DFT results

WO₃ model cluster WO₂(OH)-OWO₂OH at the second intermediate of its tungsten–oxygen bond cleavage by H₂SO₄ in aqueous medium, 3 further explicit waters, etchant at 1 mol/L, its parts already together, a path on which the metal first binds the new group; at this point: with the bond whole and a new group other than water on the metal
functional: ωB97M-V/SMD//B3LYP-D4
W-O Wiberg bond order (bond to the leaving group): 0.80

second intermediate of W–O bond scission in WO₂(OH)–OWO₂OH (WO₃ cluster model) by aqueous H₂O₂ with an unbroken O–O bond, 3 further explicit waters, etchant at 1 mol/L, a path on which the metal first binds the new group; at this point: with the bond whole and a new group other than water on the metal
functional: ωB97M-V/SMD//B3LYP-D4
W-O Wiberg bond order (bond to the leaving group): 0.94

second intermediate in the aqueous cleavage of the W-O bond of WO2(OH)-OWO2OH (a cluster model of WO3) by acetic acid, 3 further explicit waters, etchant at 1 mol/L, a path on which the metal first binds the new group; at this point: with the bond whole and a new group other than water on the metal
functional: ωB97M-V/SMD//B3LYP-D4
W-O Wiberg bond order (bond to the leaving group): 0.23